First-principles data

With DFT (LDA), we obtain for Cu-site Li (site 2 of 3) in SnCu2Au in Amm2 (6.25% Li substitution) an electronic DOS in a window of about ±0.4 eV centered on the Fermi energy of 0.293 states/eV per atom.
With rMS-RPBEl, we obtain for Ag4HfSc in P4/mmm an electronic DOS in a window of about ±0.4 eV centered on the Fermi energy of 0.376 states/eV per atom.
With revTPSS, we obtain for a neutral vacant vanadium site in Cr2WV in Fm-3m (simulation box of 32 atoms) an electronic DOS in a window of about ±0.4 eV centered on the Fermi energy of 0.832 states/eV per atom.
Calculations on Mg-site Cd in PtRh2Mg in P4/mmm (sublattice concentration 1/8) with DFT-r2SCAN yield an electronic DOS in a window of about ±0.4 eV centered on the Fermi energy of 0.799 states/eV per atom.
Calculations on a neutral vacant Ti site (13-fold site) in VTi6Sb2 in P-62m (simulation box of 27 atoms) with r2SCAN+SOC yield an electronic DOS in a window of about ±0.4 eV centered on the Fermi energy of 0.985 states/eV per atom.
Calculations on Cu8AgPt3 in C2/m with DFT-PBEsol yield an electronic DOS in a window of about ±0.4 eV centered on the Fermi energy of 0.446 states/eV per atom, a Voigt–Reuss–Hill shear modulus of 57.52 GPa, a polycrystalline Young's modulus (Hill) of 156.9 GPa, a Hill-averaged Poisson ratio of 0.364, a polycrystalline longitudinal sound velocity of 4.547 km/s and a speed of sound (shear waves, polycrystal) of 2.102 km/s.
Calculations on Fe substituting for Ir in Sr3CoIrO6 in R-3c (1 in 4) with DFT-PBEsol yield an electronic DOS in a window of about ±0.4 eV centered on the Fermi energy of 0.482 states/eV per atom, a spin polarization near the Fermi level of -60.47 %, a total spin magnetic moment of the cell of 16.95 μ_B and a maximum atom-resolved spin moment of 2.622 μ_B.
Calculations on Ti3AlC in R-3m with DFT-HSE06 yield an electronic DOS in a window of about ±0.4 eV centered on the Fermi energy of 0.467 states/eV per atom.